Simulation summary

compound; space group; system; theory; remark; ⁹¹Zr dipolar hyperfine term T (A∥ = a_iso + 2T) [MHz]
monoclinic O₂Zr; P2₁/c, #14; V_O–Sr_Zr pair, charge +1, spin 1/2, on the O site with 3 Zr at a mean 2.09 Å, about C1 symmetry, nucleus: Zr with 7 O at 2.02 to 2.38 Å, 2.34 Å from the atom with the most spin; r²SCAN on HSE06 geometries; "this charge is never the stable one; the isotropic part lacks core polarization; in a test radical the isotropic part was over 25% off the all-electron value"; -1.10